DFT results

According to HSE06, the oxygen-vacancy–chlorine complex near the interface of o-HfO₂(100) grown on a-SiO₂ (0.3 Å from interface 1, on the orthorhombic HfO₂ side) (remark: one site in one model; this method missed its lab check) has an isotropic Si-29 hyperfine coupling of the atom with the most spin (charge state 0) of -1397.1 MHz. According to HSE06, an O vacancy near the interface of HfO2/SiO2 on Si(001) (model 2) (amorphous SiO₂ at its second interface with HfO₂ (interface 3), 2.8 Å into the SiO₂, Si coordination 2) (remark: one site in one model; the carrier is trapped on other atoms nearby; its rebonding leaves an atom further out short of a bond; the defect moves or rebonds away from this site; this method missed its lab check) has an isotropic Si-29 hyperfine coupling of the atom with the most spin (charge state +1) of -252.1 MHz.